Simulation summary

Crystal	Symmetry	Functional	Result
PrMn$_{2}$Ge$_{2}$	I4/mmm, no. 139	r²SCAN	largest spin moment within a sphere without 4f moments 3.67 μB
Sc$_{6}$MnBi$_{2}$	P$\bar{6}$2m, no. 189	r²SCAN	mean Bader basin volume (Sc) 14.9 Å³; mean Bader basin volume (Mn) 39.6 Å³; mean Bader basin volume (Bi) 42.6 Å³
C$_{6}$H$_{14}$N$_{2}$O$_{10}$	P$\bar{1}$, no. 2	r²SCAN+rVV10	electrons per atom (filled shells, N 2p) 1.9; band centre from the valence band top (filled shells, N 2p) -7.69 eV
Sr$_{5}$P$_{9}$	Fdd2, no. 43	r²SCAN	energy of formation -0.97 eV per atom